Simulation summary

## *SiBr$_2$N(CH$_3$)$_2$ → *SiBrN(CH$_3$)$_2$ + *Br on t-MoSi$_2$(112) (tetragonal phase, Si-terminated)
harmonic transition-state theory on r²SCAN+rVV10//rev-vdW-DF2 results
remark: the same calculation in rev-vdW-DF2 missed its lab check on barriers
log10 of the forward rate constant in s⁻¹ (200 °C): 11.3
log10 of the forward rate constant in s⁻¹ (300 °C): 11.6
log10 of the forward rate constant in s⁻¹ (400 °C): 11.7
log10 of the backward rate constant in s⁻¹ (300 °C, per site at unit coverages): 9.0

## gaseous P(OMe)2⁻, singlet, anion of: dimethoxophosphorus
ωB97X-D3(BJ) results
zero-point energy: 2.279 eV

## gaseous TiF2Cl2⁻, doublet, anion of: dichlorodifluorotitanium
ωB97X-D3(BJ) results
Hirshfeld charge on the Ti atom: 0.38 e
Hirshfeld charge on each F atom: -0.32 e
Hirshfeld charge on each Cl atom: -0.37 e
Hirshfeld spin population on the Ti atom: 0.90
Hirshfeld spin population on each F atom: 0.01
Hirshfeld spin population on each Cl atom: 0.04

## a-TiO$_2$ (4.1 OH/nm²), reaction O-[C3H9Si]* + MoO2Cl2 → O-MoOCl2(O[C3H9Si])* at a full inhibitor layer of (dimethylamino)trimethylsilane (bound by SiMe3(NMe2) + H* → SiC3H9* + C2H7N; 3.4 per nm²), 1.46 nm² cell, gas at 10 Pa
transition-state theory on ωB97M-V//r²SCAN+rVV10 results
remark: not checked against measurements; one patch of a glass that a learned potential made; with estimated vibrations
Arrhenius activation energy of the reaction from the adsorbed state (400 °C): 1.28 eV
log10 of the rate constant of the reaction from the adsorbed state in s⁻¹ (400 °C): 2.1
log10 of the reverse rate constant in s⁻¹ (400 °C): 2.8
log10 of the forward rate per site in s⁻¹, ignoring the reverse reaction (400 °C): -7.6